* Rh2Te (P31m), neutral tellurium-site vacancy (site 2 of 2), 27-atom cell: DFT-r2SCAN mean radial displacement of the defect's first coordination shell (positive outward) -0.224 Å, max. displacement of host atoms 1.018 Å
* A15 Mo3Si (Pm-3n), Nb substituting for Si, 1 in 8: r²SCAN+D3(BJ) near-Fermi-level density of states (DOS, window half-width ≈ 0.4 eV) 0.519 states/eV per atom
* CdZn7SeTe7 (Pm), neutral tellurium-site vacancy (site 3 of 7), 32-atom cell: DFT-HSE06 calculated largest E_g near the Fermi energy 1.864 eV, calculated energy gap between occupied and unoccupied states 1.864 eV
* MgYNiCu (F-43m): DFT-PBEsol near-Fermi-level density of states (DOS, window half-width ≈ 0.4 eV) 0.660 states/eV per atom
* CsPdO6I (P312), neutral krypton interstitial defect, 27-atom cell: DFT-HSE06 calculated largest E_g near the Fermi energy 3.308 eV, calculated energy gap between occupied and unoccupied states 3.308 eV
* ZrPd12Bi3 (P4/mmm), neutral krypton interstitial defect, 32-atom cell: DFT-r2SCAN max. displacement of host atoms 0.922 Å
* HfPd5Zn (P4/mmm): DFT-r2SCAN near-Fermi-level density of states (DOS, window half-width ≈ 0.4 eV) 0.479 states/eV per atom
* AlB2-type TaB2 (P6/mmm), W substituting for Ta, 1 in 8: optB86b-vdW energy of substitution 1.73 eV
* Nb4AgSnC2 (P-6m2): DFT-HSE06 near-Fermi-level density of states (DOS, window half-width ≈ 0.2 eV) 0.455 states/eV per atom
* Ba2PtSi (Amm2), cesium on the barium site (next to 6 Ba, 3 Pt and 4 Si), 1 in 16: r²SCAN+SOC (remark: doubtful: it includes the strain energy of another functional's geometry) energy of substitution 1.12 eV
* (110)-oriented IrCuO4 surface (I41md), 6.6 Å film: DFT-HSE06 (remark: doubtful: it includes the strain energy of another functional's geometry) surface energy γ 1.07 J/m^2
* HfTiVSe6 (Cm): HISS largest on-site spin moment 1.830 Bohr magnetons
* CrB-type NiB, phosphorus on the boron site, 1 in 12: DFT-HSE06 near-Fermi-level density of states (DOS, window half-width ≈ 0.4 eV) 0.226 states/eV per atom
* RaSr3S4 (Cmmm), neutral radium-site vacancy, 32-atom cell, from the pure elements: r²SCAN+D4 ΔE_f 7.65 eV
* Ba4Sb3As (P1): rMS-RPBEl near-Fermi-level density of states (DOS, window half-width ≈ 0.4 eV) 0.225 states/eV per atom
* ScBiS2 (P1), neutral hydrogen interstitial defect, 32-atom cell, from the pure elements: DFT-r2SCAN (remark: doubtful: a reported test of magnetic order or of stability may not show what is said of it) ΔE_f 0.37 eV
* Co2NiAg (I4/mmm), (100) surface, 7.1 Å film: DFT-PBEsol near-Fermi-level density of states (DOS, window half-width ≈ 0.2 eV) 1.304 states/eV per atom, degree of spin polarisation around E_F -73.08 %, largest on-site spin moment 1.900 Bohr magnetons
* Nb6WIr (Amm2), tin on the niobium site (site 2 of 4), 8.33% Sn: HISS near-Fermi-level density of states (DOS, window half-width ≈ 0.4 eV) 0.444 states/eV per atom
* (110)-oriented Ta2WMn surface (Fm-3m), 11.1 Å film: DFT (LDA) E_vac − E_F 4.55 eV
* (10-10)-oriented LaY2ScIn4 surface (R-3m), 7.6 Å film: vdW-DF3-opt1 (remark: doubtful: it includes the strain energy of another functional's geometry) surface energy γ 1.10 J/m^2
* Ba4In2O (I41/amd): r²SCAN+SOC near-Fermi-level density of states (DOS, window half-width ≈ 0.4 eV) 0.267 states/eV per atom
* In3Ga2P4Sb (R3m): DFT-r2SCAN lattice constant a 4.131 Å, unit cell dimension c 51.18 Å, mass density 4.804 g cm⁻³, average distance from each atom to its closest neighbor 2.481 Å, minimum nearest-neighbour distance 2.371 Å
* Sr2CaO3 (P-3m1), (10-10) surface, 6.1 Å film: DFT-HSE06 average distance from each atom to its closest neighbor 2.245 Å, slab thickness between the outermost nuclei 4.620 Å, minimum nearest-neighbour distance 2.141 Å
* RuNiCu4Al6 (P4mm), neutral ruthenium antisite on the copper site (site 2 of 4), 48-atom cell: DFT-r2SCAN near-Fermi-level density of states (DOS, window half-width ≈ 0.4 eV) 0.241 states/eV per atom